Compound  System  Functional  Remark  Electronic contribution to the reaction energy [eV]  Free energy change of the reaction at 200 °C, 1 bar of each gas [eV]  Free energy change of the reaction at 300 °C, 1 bar of each gas [eV]  Free energy change of the reaction at 400 °C, 1 bar of each gas [eV]
reaction Zn(C2H5)2(g) + MoO2Cl2(g) → Mo(s) + ZnCl2(g) + C2H6(g) + 2 CO(g) + 2 H2(g)  -  optB88-vdW//rev-vdW-DF2  this method missed its lab check, putting depositions too far uphill  2.24  -0.64  -1.15  -1.65
reaction Ru(cod)(CO)3(g) + 19 N2O(g) → Ru(s) + 11 CO2(g) + 6 H2(g) + 19 N2(g)  cod: 1,5-cyclooctadiene  rev-vdW-DF2  this method missed its lab check, putting depositions too far uphill  -43.40  -55.98  -58.20  -60.46